DFT results

| Formula | Symmetry | Case | Functional | Remark | Result |
|---|---|---|---|---|---|
| AgScPt2Ga2 | P-3m1 | - | r2SCAN-L | - | D(E) averaged from about 0.2 eV below to about 0.2 eV above E_F 0.384 states/eV per atom |
| Y4BiSb3 | Cmmm | at 4 GPa | DFT (r2SCAN) | - | D(E) averaged from about 0.2 eV below to about 0.2 eV above E_F 0.115 states/eV per atom |
| Sc4In3Te | Cmmm | - | v2-sregTM | - | D(E) averaged from about 0.2 eV below to about 0.2 eV above E_F 0.708 states/eV per atom |
| ordered PbHgS1.5Te0.5 | Pmmm | - | DFT (r2SCAN) | - | D(E) averaged from about 0.2 eV below to about 0.2 eV above E_F 0.259 states/eV per atom |
| Sc4FeSeS2 | P2/m | - | HSE12s | - | D(E) averaged from about 0.2 eV below to about 0.2 eV above E_F 0.068 states/eV per atom |
| NbNi2Al | P4/mmm | cell parameters taken from NbPd2Al | LDA (VWN)+SOC | - | D(E) averaged from about 0.2 eV below to about 0.2 eV above E_F 0.867 states/eV per atom; ⟨v_F⟩ 3.645 10⁵ m/s |
| CeRu2As2 | I4/mmm | biaxial ε_∥ = +2%, (001) plane | DFT (PBEsol) | doubtful | D(E) averaged from about 0.2 eV below to about 0.2 eV above E_F 2.021 states/eV per atom |
| ordered Sr0.5Ca0.5AuGa | P-3m1 | uniaxial [0001] strain of -2% | PBEsol+D3(BJ)+SOC | doubtful: the k-mesh, or the interpolation on it, may be too coarse | D(E) averaged from about 0.2 eV below to about 0.2 eV above E_F 0.555 states/eV per atom |
| Ga3P2As | Immm | cell parameters taken from In3P2As | hybrid DFT (HSE06) | - | D(E) averaged from about 0.2 eV below to about 0.2 eV above E_F 0.481 states/eV per atom |
| In2GaS | Cmcm | biaxial ε_∥ = -3%, (010) plane | SCAN+rVV10 | - | D(E) averaged from about 0.2 eV below to about 0.2 eV above E_F 0.320 states/eV per atom |
| Y4AlSb5 | I4/m | cell parameters taken from Y4ScSb5 | DFT (PBEsol) | - | D(E) averaged from about 0.2 eV below to about 0.2 eV above E_F 0.339 states/eV per atom |
| Nb5Mo4 | P-3m1 | - | WC | - | D(E) averaged from about 0.2 eV below to about 0.2 eV above E_F 0.610 states/eV per atom |
| Na2ScTiO4 | P2/m | biaxial ε_∥ = +0.8%, (001) plane | DFT (PBEsol) | - | D(E) averaged from about 0.2 eV below to about 0.2 eV above E_F 0.375 states/eV per atom; spin polarisation near the Fermi level 76.70 %; maximum spin magnetic moment on a single atom 0.725 μB; strain energy 1.132 meV per atom; mean in-plane stress (negative in compression) 2.309 GPa |
| Y2Pt4ZnGa3 | P-4m2 | -3.6% uniaxial strain along [110] | PBEsol+SOC | - | D(E) averaged from about 0.2 eV below to about 0.2 eV above E_F 0.432 states/eV per atom |
| GaAlNBi | Pmn21 | biaxial ε_∥ = +3.6%, (010) plane | DFT (LDA) | - | D(E) averaged from about 0.2 eV below to about 0.2 eV above E_F 0.301 states/eV per atom |
| IrGeTe4 | P2/m | cell parameters taken from IrSnTe4 | DFT (r2SCAN) | - | D(E) averaged from about 0.2 eV below to about 0.2 eV above E_F 0.396 states/eV per atom |